Computed values

formula; theory; remark; result
RuAl on β-Ga2O3(001); r²SCAN with HSE06 band edges; this method failed its lab check; "electron barrier -0.07 eV; hole barrier 4.26 eV"
Pd (001)/BaO-ended cubic perovskite-type BaTiO3 (001); r²SCAN+rVV10 with HSE06 band edges; the interface didn't stay intact; electron barrier 1.79 eV
MgAg contact on 4H-SiC (0001); r²SCAN with HSE06 band edges; this method failed its lab check; "electron barrier 1.45 eV; hole barrier 1.69 eV"
MgSe (100) (Fm-3m) with a Zr5Si3 (10-10) (P63/mcm) overlayer; r²SCAN+rVV10 with HSE06 band edges; this method failed a lab check: a barrier's change between two metals on one substrate; "electron barrier 0.01 eV; hole barrier 2.53 eV"
IrGe on Ge(110); r²SCAN with HSE06 band edges; -; "electron barrier 0.70 eV; hole barrier -0.04 eV"
P63/mmc AuSn(10-10) on I-42m Cu2HgGeS4(001); r²SCAN+rVV10 with HSE06 band edges; this method failed a lab check: a barrier's change between two metals on one substrate; "electron barrier -0.09 eV; hole barrier 1.18 eV"
amorphous Dy0.9Al0.1O1.09N0.27 on Si; r²SCAN with hybrid band edges; "a learned potential made the glass; this method failed its lab check; 4f levels left out"; "electron barrier 1.395 eV; hole barrier 1.377 eV"
amorphous Sr0.7Sc0.3O1.15 on 4H-SiC; r²SCAN with hybrid band edges; "a learned potential made the glass; this method failed a lab check: barrier for electrons"; electron barrier -0.223 eV
Y5Ge3 contact on AlN (000-1); r²SCAN with HSE06 band edges; this method failed its lab check; "electron barrier 2.43 eV; hole barrier 3.17 eV"
Fm-3m Au(111) on Pmn21 Cu2ZnSiS4(110); r²SCAN+rVV10 with HSE06 band edges; this method failed a lab check: a barrier's change between two metals on one substrate; "electron barrier 1.79 eV; hole barrier 0.91 eV"
Er3Si5 on Si(111), with segregated F; r²SCAN with HSE06 band edges; "this method failed its lab check; 4f levels left out"; "electron barrier 0.22 eV; hole barrier 0.90 eV"
Ba2ZrS4 (001) (I4/mmm) with a Cr3Si (100) (Pm-3n) overlayer; r²SCAN+rVV10 with HSE06 band edges; this method failed a lab check: a barrier's change between two metals on one substrate; "electron barrier -1.06 eV; hole barrier 2.42 eV"